First-principles data

r2SCAN+rVV10+SOC gives hexagonal Sc3Pd2In3 [P-62m] (remark: doubtful: it includes the strain energy of another functional's geometry) a formation energy from the elements of -0.79 eV/atom.

r2SCAN meta-GGA gives hexagonal Fe3As [P6_3/mmc] a formation energy from the elements of -0.02 eV/atom.

HSE06 hybrid DFT gives triclinic Cu4CoSnSiS7 [P1] (remark: not the ground state) a formation energy from the elements of -0.59 eV/atom.

DFT-LDA gives hexagonal CaTa4O11 [P6_322] (remark: doubtful: it includes the strain energy of another functional's geometry) a formation energy from the elements of -3.50 eV/atom.

HSE06 hybrid DFT predicts that BaSr2Ag3O6 [C2/m] has a formation energy from the elements of -1.37 eV/atom.

optB88-vdW predicts that a sheet of Sn2Se3Te [Pm] (1 layer) (remark: doubtful: it includes the strain energy of another functional's geometry) has a formation energy from the elements of -0.15 eV/atom.

r2SCAN+D3(BJ) predicts that LaTaN2O [Pmc21] has a formation energy from the elements of -2.29 eV/atom.

DFT (PBEsol) predicts that tetragonal Ru2Co4NiPtAl8 [I4/mmm] has a formation energy from the elements of -0.68 eV/atom.

HSE06 hybrid DFT gives trigonal Co2Pd7Ni5 [P3m1] (remark: doubtful: the cell isn't fully relaxed) a formation energy from the elements of -0.12 eV/atom.

DFT (PBEsol) predicts that tetragonal Cr2MoAu12 [I4/m] has a formation energy from the elements of 0.10 eV/atom.

optB86b-vdW predicts that a two-dimensional (2D) nanosheet of orthorhombic WSeTe [Pmmn] (1-layer-thick film) (remark: doubtful: it includes the strain energy of another functional's geometry) has a formation energy from the elements of -0.20 eV/atom.

PET-OMat-S (machine-learned potential) gives triclinic Zr3Ti3N [P1] a formation energy from the elements of -0.52 eV/atom.

r2SCAN+D3(BJ) gives a two-dimensional (2D) nanosheet of monoclinic Hf2Zr2S5Te3 [Pm] (1-layer-thick film) a formation energy from the elements of -1.47 eV/atom.

BEEF-vdW predicts that rhombohedral Hf3Nb3Si2 [R-3] (remark: doubtful: it includes the strain energy of another functional's geometry) has a formation energy from the elements of -0.28 eV/atom.

r2SCAN meta-GGA predicts that orthorhombic SrO3 [Aea2] has a formation energy from the elements of -1.56 eV/atom.

DFT-LDA predicts that tetragonal Zn5SeTe4 [I-4m2] (remark: doubtful: it includes the strain energy of another functional's geometry) has a formation energy from the elements of -0.29 eV/atom.

PET-MAD-S 1.6 (machine-learned potential) gives tetragonal MoW2Pt12 [I4/m] a formation energy from the elements of -0.28 eV/atom.

DFT-LDA predicts that tetragonal Rh2MoO6 [P4_2/mnm] (remark: doubtful: it includes the strain energy of another functional's geometry) has a formation energy from the elements of -1.69 eV/atom.

r2SCAN meta-GGA gives monoclinic Ca3Ga4Si2 [C2/m] a formation energy from the elements of -0.57 eV/atom.

MACE-MPA-0 (machine-learned potential) gives monoclinic CrW5B8 [C2] a formation energy from the elements of -0.32 eV/atom.

PBEsol+D3(BJ) gives monoclinic Sr2Na4SeS3 [Cm] (remark: doubtful: it includes the strain energy of another functional's geometry) a formation energy from the elements of -1.69 eV/atom.

SevenNet-0 (machine-learned potential) gives Hg3ZnTe4 [I-42m] a formation energy from the elements of -0.26 eV/atom.

r2SCAN meta-GGA gives orthorhombic Cs3RbPd2H4 [Amm2] a formation energy from the elements of -0.30 eV/atom.

MACE-MPA-0 (machine-learned potential) predicts that orthorhombic Ag12InAu3 [Fmm2] has a formation energy from the elements of -0.05 eV/atom.